DFT results

| Crystal | Symmetry | System | Functional | Phonon frequency below which 50% of the heat is carried for a grain size of 100 nm [cm^-1] | Phonon frequency below which 90% of the heat is carried for a grain size of 100 nm [cm^-1] |
|---|---|---|---|---|---|
| CuGe2P3 | Cc, #9 | temperature: 600 K | r2SCAN meta-GGA | 81 | 131 |